Q: What does r2SCAN meta-GGA give for Se substituting for O in monoclinic InGaZnO₄ in P2/m (Ga and Zn ordered in rows, charge +4, on the O site with 1 Ga at 1.94 Å and 3 In at 2.21 to 2.23 Å, atom: In with 5 O at 2.05 to 2.30 Å, 1 Se at 2.52 Å, 1 Zn at 2.97 Å and 1 Ga at 3.00 Å, 2.5 Å from the defect)?
A: The In Bader charge q (ground state) is 1.82 e and the Bader charge difference Δq of In (defective minus pristine crystal) is -0.12 e.